DFT (r2SCAN) run on B₄CrDy (space group Pbam, #55), (010)-oriented surface, outermost layer 2 B, subsurface Dy finished: workfunction = 4.23 eV
DFT (r2SCAN) run on Pt2Ge3 (space group Pnma), (410) surface, ending in Ge over Pt finished: workfunction = 4.76 eV
hybrid DFT (HSE06) run on cubic TeZn, zinc-on-tellurium antisite (Zn_{Te}) finished: emission FWHM at 300 K for hole capture in charge state 0 = 0.35 eV
hybrid DFT (HSE06) run on C-type O₃Sc₂, defect pair of a silicon-for-scandium substitution and a vacant scandium site (Si_{Sc}–Va_{Sc}) (remark: the host may rearrange around Si_Sc–v_Sc(+1)) finished: association energy for Si_{Sc}⁺ + Va_{Sc}⁰ → (Si_{Sc}-Va_{Sc})⁺ (isolated defects minus complex) = 1.10 eV
r2SCAN with HSE06 band edges run on O₂₀Sn₉Ti (space group C2/m, #12), vacant titanium site (Va_{Ti}), in the growth that favours it most finished: defect formation energy ΔHD,q (q = +3, EF = EV) = 5.39 eV, defect formation energy ΔHD,q (q = +1, EF = EV) = 7.36 eV, defect formation energy ΔHD,q (q = 0, EF = EV) = 8.71 eV, defect formation energy ΔHD,q (q = -1, EF = EV) = 10.60 eV, defect formation energy ΔHD,q (q = -3, EF = EV) = 14.19 eV, defect formation energy ΔHD,q (q = -4, EF = EV) = 16.65 eV
DFT (r2SCAN) run on khatyrkite (Al₂Cu), neutral vacant copper site (Va_{Cu}), Cu-rich finished: ΔEf without atomic relaxation = 1.27 eV, net magnetic moment change Δμ = 0.0 μB
hybrid DFT (HSE06) run on zinc-blende ZnSe (space group F-43m), N on Se's site next to a vacancy of Zn (remark: N_Se–v_Zn can rearrange into a lower defect) finished: metastable double acceptor level (-/2-) above Ev = 0.59 eV, metastable double acceptor level (-/2-) below Ec = 1.82 eV
hybrid DFT (HSE06) run on 4H-CSi (space group P6₃mc, #186), defect pair of a magnesium-for-silicon substitution and a magnesium-for-silicon substitution (Mg_{Si}–Mg_{Si}) (remark: Mg_Si–Mg_Si(-4) may not be converged; Mg_Si–Mg_Si can rearrange into a lower defect) finished: defect magnetic moment μ in the q = -4 state = 0 μB